Calculated properties

Compound & Symmetry & Case & Functional & Seebeck coefficient at 300 K (doping 1e+18 per cm³) [μV/K] & Seebeck coefficient at 300 K (doping 1e+19 per cm³) [μV/K] & Seebeck coefficient at 300 K (doping 1e+20 per cm³) [μV/K] & Seebeck coefficient at 300 K (doping 1e+21 per cm³) [μV/K] \\
\hline
K2SrCdSb2 & Pmc21 & holes & HSE06 with spin–orbit coupling & 403 & 218 & 90 & 23 \\